Q: What does CCSD(T)//ωB97X-D3(BJ) give for the gas-phase dissociative ionization e⁻ + Et2S2 → CH3CHSSCH2CH3 + H⁺ + 2 e⁻ (parent molecule: diethyl disulfide) (remark: not checked against measurements)?
A: The thermodynamic threshold energy at 0 K is 17.60 eV.

Task: estimate the PBE0-D3(BJ)//ωB97X-D3(BJ) result for the Ga(OH₂)⁺ + Cl + 2e⁻ channel in electron ionization of gaseous GaCl(OH₂) (remark: not checked against measurements).
Answer: thermodynamic threshold energy at 0 K 9.99 eV